{"compound": "trigonal VMnGaC", "space_group": "P-3m1, #164", "system": "neutral Mn monovacancy (v_Mn), 32-atom simulation cell", "method": "r2SCAN", "D(E) averaged from about 0.4 eV below to about 0.4 eV above EF [states/eV per atom]": 0.407, "DOS spin polarization near EF [%]": -16.36, "total magnetization of the cell [μ_B]": 15.74, "maximum site-projected spin moment [μ_B]": 2.541}